{"formula": "double perovskite Tb2NiMnO6", "xc": "r2SCAN+U", "electron DOS effective mass [m_0]": 2.6, "electron effective density of states (Nc) at 300 K [cm^-3]": 1.1e+20, "energy difference from the first conduction band to the next with the same spin [eV]": 0.00, "energy separation to the opposite-spin conduction band minimum [eV]": 0.83, "hole effective mass [m_0]": 2.0, "hole DOS mass m_dh [m_0]": 1.8}
{"formula": "ordered Cs0.5K0.5CuI2", "sg": "No. 23", "xc": "r2SCAN+rVV10", "electron DOS effective mass [m_0]": 1.5, "electron effective density of states (Nc) at 300 K [cm^-3]": 4.7e+19, "energy separation between the two lowest conduction bands [eV]": 1.16, "hole effective mass [m_0]": 7.1, "hole DOS mass m_dh [m_0]": 5.8, "valence-band effective DOS at 300 K [cm^-3]": 3.5e+20}
{"formula": "SrBi2O6 (strontium bismuth oxide)", "sg": "No. 162", "xc": "r2SCAN", "electron DOS effective mass [m_0]": 0.43, "electron effective density of states (Nc) at 300 K [cm^-3]": 7e+18, "energy separation between the two lowest conduction bands [eV]": 2.16, "hole effective mass [m_0]": 5.3, "hole DOS mass m_dh [m_0]": 8.6, "valence-band effective DOS at 300 K [cm^-3]": 6.3e+20}
{"formula": "C7H16N2O9", "sg": "No. 18", "xc": "r2SCAN+rVV10", "electron DOS effective mass [m_0]": 11, "electron effective density of states (Nc) at 300 K [cm^-3]": 9e+20, "energy separation between the two lowest conduction bands [eV]": 0.00, "hole effective mass [m_0]": 4.2, "hole DOS mass m_dh [m_0]": 6.8, "valence-band effective DOS at 300 K [cm^-3]": 4.5e+20}
{"formula": "LiGe2O2(AsO4)", "sg": "No. 15", "xc": "r2SCAN", "electron DOS effective mass [m_0]": 2.6, "electron effective density of states (Nc) at 300 K [cm^-3]": 1e+20, "energy separation between the two lowest conduction bands [eV]": 0.60, "hole effective mass [m_0]": 2.7, "hole DOS mass m_dh [m_0]": 4.7, "valence-band effective DOS at 300 K [cm^-3]": 2.5e+20}
{"formula": "hilgardite-type Eu2B5O9Br", "xc": "r2SCAN", "electron DOS effective mass [m_0]": 0.39, "electron effective density of states (Nc) at 300 K [cm^-3]": 6e+18, "energy difference from the first conduction band to the next with the same spin [eV]": 0.36, "energy separation to the opposite-spin conduction band minimum [eV]": 0.30, "hole DOS mass m_dh [m_0]": 41, "valence-band effective DOS at 300 K [cm^-3]": 6.5e+21}
{"formula": "BaCuTeO6", "sg": "No. 149", "xc": "r2SCAN", "electron DOS effective mass [m_0]": 7.4, "electron effective density of states (Nc) at 300 K [cm^-3]": 5e+20, "energy difference from the first conduction band to the next with the same spin [eV]": 0.35, "hole effective mass [m_0]": 7.1, "hole DOS mass m_dh [m_0]": 5.3, "valence-band effective DOS at 300 K [cm^-3]": 3.1e+20}
{"formula": "K2BaNpS4 (potassium barium neptunium sulfide)", "sg": "No. 10", "xc": "r2SCAN+rVV10", "electron DOS effective mass [m_0]": 9.7, "electron effective density of states (Nc) at 300 K [cm^-3]": 7.6e+20, "energy difference from the first conduction band to the next with the same spin [eV]": 0.00, "energy separation to the opposite-spin conduction band minimum [eV]": 0.90, "hole effective mass [m_0]": 2.3, "hole DOS mass m_dh [m_0]": 2.1}
{"formula": "Ca2FeTa2O8 (calcium iron tantalum oxide)", "sg": "No. 15", "xc": "r2SCAN+U", "electron DOS effective mass [m_0]": 4.5, "electron effective density of states (Nc) at 300 K [cm^-3]": 2.4e+20, "energy difference from the first conduction band to the next with the same spin [eV]": 0.00, "energy separation to the opposite-spin conduction band minimum [eV]": 0.22, "hole effective mass [m_0]": 37, "hole DOS mass m_dh [m_0]": 11}
{"formula": "BaCaZr2O6", "sg": "P4/mmm", "xc": "r2SCAN", "electron DOS effective mass [m_0]": 1.5, "electron effective density of states (Nc) at 300 K [cm^-3]": 4.4e+19, "energy separation between the two lowest conduction bands [eV]": 0.00, "hole effective mass [m_0]": 2.0, "hole DOS mass m_dh [m_0]": 6.1, "valence-band effective DOS at 300 K [cm^-3]": 3.7e+20}
{"formula": "NiS2O6", "sg": "No. 146", "xc": "r2SCAN+U+rVV10", "electron DOS effective mass [m_0]": 19, "electron effective density of states (Nc) at 300 K [cm^-3]": 2.1e+21, "energy difference from the first conduction band to the next with the same spin [eV]": 0.14, "hole effective mass [m_0]": 3.6, "hole DOS mass m_dh [m_0]": 12, "valence-band effective DOS at 300 K [cm^-3]": 1e+21}
{"formula": "ordered Cs1.5Na0.5CO3", "sg": "No. 164", "xc": "r2SCAN", "electron DOS effective mass [m_0]": 0.56, "electron effective density of states (Nc) at 300 K [cm^-3]": 1.1e+19, "energy separation between the two lowest conduction bands [eV]": 1.15, "hole effective mass [m_0]": 10, "hole DOS mass m_dh [m_0]": 9.5, "valence-band effective DOS at 300 K [cm^-3]": 7.3e+20}